Task: estimate the r2SCAN+rVV10 result for the reaction O-SiH2Cl* + H2O → O-SiH2(OH)* + HCl (co-reactant's ligand exchange; following O-H* + SiH2Cl2 → O-SiH2Cl* + HCl; the grafted Si is bonded to one O of the surface) on amorphous InGaZnO4 with a surface OH concentration of 6.9 per nm² (1.16 nm² cell) (remark: one patch of a glass that a learned potential made; other bonds change too).
Answer: length of the new Si-O bond in the product 1.67 Å and length of the new H-O bond in the product 0.98 Å

Q: What does r2SCAN+rVV10 give for the reaction SiH(NMe2)3 → SiH(NMe2)2* + NMe2* (dissociative adsorption) on bare anatase TiO2(101) (1.16 nm² cell)?
A: The length of the new Si-O bond in the product is 1.66 Å and the length of the new N-Ti bond in the product is 1.90 Å.